First-principles data

Formula & Space group & Case & Theory & Result \\
\hline
GeSi₅N₈ & Pm, #6 & - & HSE06@PBE & calculated band gap 5.60 eV \\
3R-MoS2 & R3m & +3.6% uniaxial strain along [11-20], other dimensions held & LDA & calculated minimum direct energy gap 1.562 eV \\